Computed values

PtTa2S4Se2 (C2/m) by r2SCAN+D3(BJ) -> mean distance from the Ta site to its 7 nearest neighbours 2.536 Å